DFT results

According to DFT (LDA), a La dopant on a Ba site in BaGeO<sub>6</sub>SrZr in F-43m (1 out of 4) has a computed widest gap in the density of states around E<sub>F</sub> of 4.091 eV and a computed E<sub>LUMO</sub> − E<sub>HOMO</sub> of 0.000 eV.